1. bare Mo(110) versus amorphous Si3N4 with 4.3 NH2 and 4.3 NH per nm², initial uptake of MoCl5 after the inhibitor 1,2,4-triazole (100 Pa; a full layer wherever it stays), partial pressure of the precursor: 10 Pa: transition-state theory on optB88-vdW//r²SCAN+rVV10 (no better than guessing on published processes) (remark: r2SCAN+rVV10 missed its lab check on sticking probabilities; first steps on ideal surfaces, not a film's selectivity; one patch of a glass that a learned potential made; the slab has a lower form; this approach missed its lab check on selectivity; uptake on Mo(110) may be too high; uptake on Si3N4 may be too high) orders of magnitude by which uptake on Mo(110) is faster than on Si3N4 at 250 °C 0.0